| Compound | Symmetry | Theory | Total magnetic moment per atom [μB/atom] |
|---|---|---|---|
| BaCrO3 | P6_3/mmc | r²SCAN | 0.40 |
| BC8N | R3m | PBE | 0.00 |
| RuV2W | Fm-3m | r²SCAN | 0.00 |
| Cl2Ti | C2/c | r2SCAN+U+rVV10 | 0.00 |